Calculated properties

Cu2O(111) (clean surface), surface Cu atom (bonded to 2 H and O, and to Si of the adsorbate; 0.3 Å below the adsorbate-free surface's top heavy atom) beside reacted SiH3(NiPr2) (split into C6H16NSi (on Cu and O) and H (on Cu)), surface concentration Γ = 0.81 nm⁻² by r²SCAN+rVV10 (remark: another termination may be more stable; the surface is metastable, as it has a lower form; includes a rearrangement of the slab; other products may be lower) → shortest Cu–H bond length 1.67 Å, max. Cu-H bond distance 1.78 Å, bond distance R(Cu–O) 1.92 Å, distance from surface Cu to the bonded Si atom of the adsorbate 2.80 Å